AgBi4Te7 in P-3m1 by r2SCAN+rVV10 -> density 7.73 g/cm³, energy above competing phases 28 meV/atom, cohesive energy 2.78 eV/atom, states at Fermi level 0.56 per eV per atom
Ta2Ga3Al3 in P-4m2, #115 by r2SCAN -> volume 16 Å³/atom
BaRu2O6(10-11) surface in P-31m, #162, sites: 1 by RPA, on RPBE's structures -> adsorption energy of H in the RPA -1.02 eV
BaMgO2 in Cmcm, #63 by r2SCAN -> volume 16 Å³/atom
Cu8Ga(301) surface in I4/mmm, #139 by r2SCAN+rVV10 -> surface energy 1.7 J/m2
Ga8GeO14 in Pmc21, #26 by r2SCAN -> volume 13 Å³/atom
LaOBr in P4/nmm, #129 by an estimate of Ce³⁺'s light (r2SCAN+U ΔSCF and a learned potential's force constants) -> estimated Stokes shift of Ce³⁺ 0.20 eV, estimated width of each of Ce³⁺'s two emission bands at 300 K 183 meV
GeSi2S6 in C2/c by DD-r2SCANH with spin-orbit coupling -> excess of the least direct gap over the band gap by DD-r2SCANH 0.00 eV